compound  space group  method  remark  result
RbSn(SO4)2  P-3  DFT (r2SCAN)  -  ⟨μ<sub>spin</sub>(Sn)⟩ including induced moments 1 Bohr magnetons
monoclinic MgNiF<sub>5</sub>  C2/c  r2SCAN+U  -  ⟨μ<sub>spin</sub>(Ni)⟩ including induced moments 1 Bohr magnetons
tetragonal ScVSn  P4/nmm  DFT (r2SCAN)  With all its spins parallel, the crystal lies 174 meV per spin above this order in r2SCAN, which is far less than in the model. So its spins don't follow the model, and none of these values can be relied on  ⟨μ<sub>spin</sub>(V)⟩ including induced moments 2.08 Bohr magnetons
monoclinic La<sub>5</sub>Rh<sub>2</sub>O<sub>12</sub>  C2/m  DFT (r2SCAN)  -  ⟨μ<sub>spin</sub>(Rh)⟩ including induced moments 1.5 Bohr magnetons